Computed values

We ran HSE06 on r2SCAN geometries on an O atom (bonded to 2 In and 2 Ga; 3.12 Å from the defect) at an O vacancy (charge 0; the missing O was bonded to 2 In and 2 Ga; nearest metals In at 1.7 Å, Ga at 1.7 Å, In at 2.1 Å, Ga at 2.9 Å and Ga at 3.6 Å) in a-InGaO (In:Ga = 2:1) (remark: such values missed their lab check; a learned potential made the glass; includes a lasting rearrangement of the glass) and found that its C_Q (e²qQ/h) of ¹⁷O is 1.78 MHz.